First-principles data

| Formula | Symmetry | Case | Theory | γ_surf [J m-2] |
|---|---|---|---|---|
| LaBiAl2O6 | Cmc21 | (010) surface | r²SCAN | 1.50 |
| Ta2CP (10-12) | P6_3/mmc, hexagonal | - | r²SCAN | 2.22 |
| Cs6Pb5InBr18 (01-2) | P1, triclinic | - | r2SCAN+rVV10 | 0.23 |
| Fe2MnSi (100) | P4_2/mmc, tetragonal | - | r²SCAN | 2.07 |